Computed values

r²SCAN gives Ag₂Mg₆Pt(10-10) (space group P-3m1) (4.1-Å-thick slab) (remark: doubtful) a density of states within about 0.2 eV of the Fermi level of 0.358 states/eV per atom.
GGA-PBEsol predicts that a (101)-cut slab of Al₂CuSc₃ (roughly 12 Å in thickness, a {310} face of the cubic parent, outermost aluminum substituted with gallium) has a density of states within about 0.2 eV of the Fermi level of 0.688 states/eV per atom.
r²SCAN predicts that Ag₆Au₅Ga(001) (space group Immm) (17.9-Å-thick slab) has a density of states within about 0.2 eV of the Fermi level of 0.241 states/eV per atom.
r²SCAN predicts that the (0001) surface of Pd3Ni (space group P63/mmc) (6.6 Å film) (remark: doubtful: the cells may be in different spin or electronic states, so their differences needn't come from the stated change) has a density of states within about 0.2 eV of the Fermi level of 1.274 states/eV per atom and a spin polarisation near the Fermi level of -66.57 %.
r2SCAN+SOC gives In₂Ti(100) (space group Cmmm) (8.5-Å-thick slab) a density of states within about 0.2 eV of the Fermi level of 0.772 states/eV per atom.
GGA-PBEsol predicts that CuIr₂Mg₃(100) (space group Cmmm) (6.4-Å-thick slab) has a density of states within about 0.2 eV of the Fermi level of 0.553 states/eV per atom.
r2SCAN+D3(BJ)-ATM+SOC gives AuV₆(10-10) (space group R-3) (12.9-Å-thick slab) a density of states within about 0.2 eV of the Fermi level of 1.030 states/eV per atom.
DFT-LDA gives Ga₂OY₄(100) (space group I4/mmm) (9.0-Å-thick slab) a density of states within about 0.2 eV of the Fermi level of 0.727 states/eV per atom.
r2SCAN+SOC gives In₃La₃RhSn₂(10-10) (space group P-62m) (19.9-Å-thick slab) a density of states within about 0.2 eV of the Fermi level of 0.453 states/eV per atom.
r²SCAN predicts that the (100) surface of BaIr2BAs (space group I4mm) (7.9 Å film) has a density of states within about 0.2 eV of the Fermi level of 0.431 states/eV per atom.
r2SCAN+rVV10 gives the (10-11) surface of ScPt3Ga3 (space group R-3) (11.0 Å film) a density of states within about 0.2 eV of the Fermi level of 0.370 states/eV per atom.
GGA-PBEsol gives AuZn₂Zr(110) (space group Fm-3m) (6.7-Å-thick slab) a density of states within about 0.2 eV of the Fermi level of 0.604 states/eV per atom.
GGA-PBEsol predicts that NZnZr₂(11-20) (space group R-3m) (6.5-Å-thick slab) has a density of states within about 0.2 eV of the Fermi level of 0.748 states/eV per atom.
HSE gives AlNbNi₂(110) (space group P4/mmm) (5.9-Å-thick slab) (remark: doubtful) a density of states within about 0.2 eV of the Fermi level of 0.492 states/eV per atom.
LDA+SOC gives VWRu (space group P4/nmm) a density of states within about 0.2 eV of the Fermi level of 0.753 states/eV per atom.
GGA-PBEsol predicts that the (001) surface of CoNi2Al2 (space group I4/mmm) (14.4 Å film) has a density of states within about 0.2 eV of the Fermi level of 0.607 states/eV per atom.
mTASK gives La₂Pd₂Pt (space group Immm) a density of states within about 0.2 eV of the Fermi level of 0.464 states/eV per atom.
HSE03 gives Co₂Ni₂Pt(110) (space group I4/mmm) (3.6-Å-thick slab) (remark: doubtful: the cells may be in different spin or electronic states, so their differences needn't come from the stated change) a density of states within about 0.2 eV of the Fermi level of 0.320 states/eV per atom, a spin polarisation near the Fermi level of -16.17 % and a largest spin moment on one atom of 2.211 μB.
r²SCAN gives In₃Rh₂Sc₃ (space group P-62m) a density of states within about 0.2 eV of the Fermi level of 0.624 states/eV per atom.
rMS-RPBEl predicts that Ca₃Ga₄Si₂(110) (space group C2/m) (7.8-Å-thick slab) has a density of states within about 0.2 eV of the Fermi level of 0.481 states/eV per atom.
r²SCAN gives Au₄CuGa (space group Cmmm) a density of states within about 0.2 eV of the Fermi level of 0.287 states/eV per atom.
r2SCAN+SOC gives RhRu₃(100) (space group Imm2) (8.1-Å-thick slab) a density of states within about 0.2 eV of the Fermi level of 1.452 states/eV per atom.
r2SCAN+SOC gives Au₂CaMg₄(001) (space group P4₂/mnm) (8.9-Å-thick slab) a density of states within about 0.2 eV of the Fermi level of 0.305 states/eV per atom.
r²SCAN predicts that the (100) surface of W7Mo5 (space group C2/m) (20.0 Å film) has a density of states within about 0.2 eV of the Fermi level of 0.587 states/eV per atom.
GGA-PBEsol gives Ba₃Ge₂In₂(100) (space group Immm) (8.9-Å-thick slab) a density of states within about 0.2 eV of the Fermi level of 0.849 states/eV per atom.
HSE predicts that the (0001) surface of Ta2Mo3 (space group R-3m) (18.5 Å film) has a density of states within about 0.2 eV of the Fermi level of 0.516 states/eV per atom.
GGA-PBEsol gives a (11-20) film of CaNbB4 (about 8 Å thick, with Ba for the outermost Ca) a density of states within about 0.2 eV of the Fermi level of 0.397 states/eV per atom.
HSE12s predicts that Sc₅SnTe₅(100) (space group C2/m) (12.2-Å-thick slab) has a density of states within about 0.2 eV of the Fermi level of 0.354 states/eV per atom.
HSE gives AgCaLaY(110) (space group P4mm) (10.2-Å-thick slab) a density of states within about 0.2 eV of the Fermi level of 0.768 states/eV per atom.
r²SCAN gives a (101) film of Fe8N (about 8 Å thick, with Co for the outermost Fe) a density of states within about 0.2 eV of the Fermi level of 0.598 states/eV per atom, a spin polarisation near the Fermi level of -37.67 % and a largest spin moment on one atom of 3.026 μB.
DFT-LDA predicts that a sheet of Cu2STe (space group P4mm) (3 layers) has a density of states within about 0.2 eV of the Fermi level of 0.674 states/eV per atom.
r²SCAN gives a (110) film of Sn (about 8 Å thick, with Bi for the outermost Sn) a density of states within about 0.2 eV of the Fermi level of 0.416 states/eV per atom.